Task: estimate the DFT-PBE result for a neutral Ge-on-Si antisite (6-fold site) in Ge3Si3N8 (space group R-3m) (28-atom cell, from the pure elements).
Answer: formation energy 2.33 eV